ScPd₆Cu (space group Fm3̄m, cubic) by DFT-r2SCAN → atomic volume 15 Å³/atom
SbAsTe (space group Pc, monoclinic) by r2SCAN+D4 → net magnetization 0.0 μ_B/atom
ordered Rb₀.₆Na₀.₄H (space group Immm, orthorhombic) by DFT-r2SCAN → formation energy per atom -0.2 eV/atom
KLaCo₄P₄ (space group P4/mmm, tetragonal), NSP calculation by DFT-r2SCAN → volumetric mass density 5.36 g/cm³, cohesion energy 4.49 eV/atom, Fermi-level density of states 0.632 per eV per atom